clean GaP(110) surface, neutral Bi atom on P's site, 1.25 nm² cell by HSE06-D3(BJ)//r2SCAN+rVV10 (remark: r2SCAN+rVV10 missed its lab check) → ΔE_seg(L6→L1, the top layer), negative for favourable segregation -1.24 eV, ΔE_seg from layer 6 to layer 2, negative when the atom prefers layer 2 -0.16 eV, ΔE_seg(L6→L3), negative for favourable segregation -0.17 eV, energy of the atom in the fourth layer relative to the sixth layer -0.05 eV
clean GaSb(110) surface, neutral Se atom on Sb's site, 1.58 nm² cell by r2SCAN+rVV10 (remark: this method missed its lab check; may include the trapping of the dopant's carrier) → ΔE_seg(L6→L1, the top layer), negative for favourable segregation -0.81 eV, ΔE_seg from layer 6 to layer 2, negative when the atom prefers layer 2 -0.35 eV, ΔE_seg(L6→L3), negative for favourable segregation -0.07 eV, energy of the atom in the fourth layer relative to the sixth layer -0.16 eV
clean GaSb(110), neutral As atom on Sb's site, 1.58 nm² cell by HSE06-D3(BJ)//r2SCAN+rVV10 (remark: r2SCAN+rVV10 missed its lab check) → ΔE_seg(L6→L1, the top layer), negative for favourable segregation 0.02 eV, ΔE_seg from layer 6 to layer 2, negative when the atom prefers layer 2 -0.06 eV, ΔE_seg(L6→L3), negative for favourable segregation 0.03 eV, energy of the atom in the fourth layer relative to the sixth layer 0.00 eV
clean InN(10-10), neutral Y atom on In's site, 1.61 nm² cell by RPBE//r2SCAN+rVV10 (remark: r2SCAN+rVV10 missed its lab check) → ΔE_seg(L6→L1, the top layer), negative for favourable segregation -0.25 eV, ΔE_seg from layer 6 to layer 2, negative when the atom prefers layer 2 -0.04 eV, ΔE_seg(L6→L3), negative for favourable segregation 0.00 eV, energy of the atom in the fourth layer relative to the sixth layer 0.01 eV
clean AlAs(110) surface, neutral Cd atom on Al's site, 1.36 nm² cell by r2SCAN+rVV10 (remark: this method missed its lab check) → ΔE_seg(L6→L1, the top layer), negative for favourable segregation -0.76 eV, ΔE_seg from layer 6 to layer 2, negative when the atom prefers layer 2 -0.19 eV, ΔE_seg(L6→L3), negative for favourable segregation -0.09 eV, energy of the atom in the fourth layer relative to the sixth layer -0.01 eV
clean GaP(110), neutral Zn atom on Ga's site, 1.25 nm² cell by HSE06-D3(BJ)//r2SCAN+rVV10 (remark: r2SCAN+rVV10 missed its lab check; its electronic state is in doubt) → ΔE_seg(L6→L1, the top layer), negative for favourable segregation -0.51 eV, ΔE_seg from layer 6 to layer 2, negative when the atom prefers layer 2 -0.04 eV, ΔE_seg(L6→L3), negative for favourable segregation -0.07 eV, energy of the atom in the fourth layer relative to the sixth layer -0.03 eV
clean InSb(110) surface, neutral Si atom on Sb's site, 1.80 nm² cell by HSE06-D3(BJ)//r2SCAN+rVV10 (remark: r2SCAN+rVV10 missed its lab check; its electronic state is in doubt) → ΔE_seg(L6→L1, the top layer), negative for favourable segregation 0.04 eV, ΔE_seg from layer 6 to layer 2, negative when the atom prefers layer 2 -0.02 eV, ΔE_seg(L6→L3), negative for favourable segregation 0.04 eV, energy of the atom in the fourth layer relative to the sixth layer -0.02 eV